With DFT (PBEsol), we obtain for the (112̄0) face of rhombohedral TiV₂NiSi₂ (space group R3̄m) (thickness t = 7.4 Å) an average DOS within approximately ±0.2 eV of the Fermi level of 1.009 states/eV per atom.
With HSEsol, we obtain for the (010) face of monoclinic Bi₃SeS₃ (space group P2₁/m) (thickness t = 3.8 Å) (remark: doubtful) an average DOS within approximately ±0.2 eV of the Fermi level of 0.255 states/eV per atom.
Calculations on the (110) face of tetragonal GeP (space group I4mm) (thickness t = 10.0 Å) with DFT-LDA yield an average DOS within approximately ±0.2 eV of the Fermi level of 0.358 states/eV per atom.
With optPBE-vdW, we obtain for tetragonal Ag₄CuIn (space group P4/mmm) an average DOS within approximately ±0.2 eV of the Fermi level of 0.287 states/eV per atom.
With DFT-LDA, we obtain for the (110) face of orthorhombic AgCuIn₂Bi₂ (space group F222) (thickness t = 4.8 Å) an average DOS within approximately ±0.2 eV of the Fermi level of 0.257 states/eV per atom.
With DFT (PBEsol), we obtain for the (101) surface of MgSc4Ag5 (space group P4/mmm) (9.8 Å film) an average DOS within approximately ±0.2 eV of the Fermi level of 1.014 states/eV per atom.
With TM, we obtain for tetragonal BaFeP (space group P4/nmm) an average DOS within approximately ±0.2 eV of the Fermi level of 0.765 states/eV per atom.
With DFT (PBEsol), we obtain for the (101̄1) face of hexagonal MgCu₆Zn₆ (space group P6/mmm) (thickness t = 11.4 Å) (remark: doubtful) an average DOS within approximately ±0.2 eV of the Fermi level of 0.335 states/eV per atom.
With HSE03+SOC, we obtain for the (100) face of tetragonal MgPt₂Al (space group I4/mmm) (thickness t = 4.1 Å) (remark: doubtful) an average DOS within approximately ±0.2 eV of the Fermi level of 0.422 states/eV per atom.
Calculations on the (100) face of tetragonal TaCo₄Al₃ (space group I4/mmm) (thickness t = 8.2 Å) with DFT (PBEsol) yield an average DOS within approximately ±0.2 eV of the Fermi level of 0.604 states/eV per atom and a maximum site-projected spin moment of 0.000 Bohr magnetons.
Calculations on monoclinic W₄Mo₃ (space group C2/m) with hybrid DFT (HSE06) yield an average DOS within approximately ±0.2 eV of the Fermi level of 0.365 states/eV per atom.
With DFT-LDA, we obtain for orthorhombic SrMg₂Rh (space group Cmcm) an average DOS within approximately ±0.2 eV of the Fermi level of 0.500 states/eV per atom.